Computed values

Formula; Symmetry; Case; Method; Remark; Result
SiOCH, modeled as methylated amorphous SiO₂ with 2.8 Si-CH₃ and 1.4 OH per nm²; -; "tricarbonyl(trimethylenemethane)ruthenium adsorbed on a full inhibitor layer of butyltrihydroxysilane (bound by Si(nBu)(OH)3 → SiC4H11O3* + H*; 2.8 per nm²), less one molecule per cell,, surface cell area 1.45 nm²"; ωB97M-V//r2SCAN+rVV10; "not checked against measurements; one patch of a glass that a learned potential made; the slab may have a lower form"; adsorption energy of the intact molecule, negative when bound -0.85 eV
loss of one H atom from adsorbed CH₃CHCH₂ to the Ru(0001) surface, leaving CH₂CHCH₂* and H*; -; -; harmonic transition-state theory on optB88-vdW//rev-vdW-DF2; the same calculation in rev-vdW-DF2 missed its lab check on barriers; "200 °C forward rate constant, log10(k/s⁻¹) 9.7; 300 °C forward rate constant, log10(k/s⁻¹) 10.3; 400 °C forward rate constant, log10(k/s⁻¹) 10.8; log10(k_rev/s⁻¹) at 300 °C, per site at unit coverages 7.2; base-10 logarithm of the reactive sticking coefficient at 300 °C 0.0"
the hcp Ru(0001) / Al3-terminated C15 Al2Ca(111) junction; -; listed from the bottom up, matched at 4:1 surface cells, strained by up to 2.2%, close-packed rows parallel; r2SCAN; an idealized interface; "net Bader charge per unit area of the lower Ru -13.1 e/nm²; Bader-partitioned net charge per unit area of the upper Al₂Ca 13.1 e/nm²"
amorphous form of InGaZnO₄; -; "O atom (bonded to 1 In and 2 Ga; 2.74 Å from the defect) at an O vacancy (charge 0; the missing O was bonded to 1 In and 2 Ga; nearest metals Ga at 1.9 Å, In at 2.2 Å, Ga at 3.0 Å, In at 3.0 Å and Zn at 3.5 Å)"; HSE06 on r2SCAN geometries; "such values missed their lab check; a learned potential made the glass; includes a lasting rearrangement of the glass"; ¹⁷O quadrupole coupling constant (C_Q) 5.21 MHz
gas-phase oxidative-addition reaction [Ir(acac)(CO)] + H₂O → [IrH(acac)(OH)(CO)]; -; acac: acetylacetonate; PW6B95-D3(BJ)//ωB97X-D3(BJ); the same calculation in ωB97M-V missed its lab check on activation energies; activation enthalpy at 298 K relative to the separated reactants on the singlet surface -44.3 kJ mol⁻¹
Ir; Fm-3m; randomly placed Si atoms on Ir sites, 2.9 per 100 lattice sites; LDA on PBEsol geometries; -; density of states at the Fermi level 0.87 states/(eV atom)
amorphous Si3N4 with 4.3 F and 4.3 NH per nm²; -; reaction F* + aniline → NHPh* + HF, 1.16 nm² cell; ωB97M-V//r2SCAN+rVV10; "not checked against measurements; its edge-sharing tetrahedra may be unusually reactive; one patch of a glass that a learned potential made; the slab has a lower form"; "ΔE, separated reactants → adsorbed products 0.43 eV; reaction energy from the separated reactants to the separated products 0.67 eV; reaction energy for desorption of the gaseous product 0.24 eV"
In-Ga-O in the amorphous phase (In:Ga at. ratio 2:1); -; "In atom (bonded to 6 O; 3.59 Å from the defect) at an O vacancy (charge +2; the missing O was bonded to 2 In and 2 Ga; nearest metals Ga at 2.2 Å, In at 2.6 Å, In at 2.7 Å, Ga at 2.7 Å and Ga at 3.4 Å)"; LAK on r2SCAN geometries; "such values missed their lab check, which had only other elements; a learned potential made the glass"; ¹¹⁵In quadrupole coupling C_Q (eQV_zz/h) -159 MHz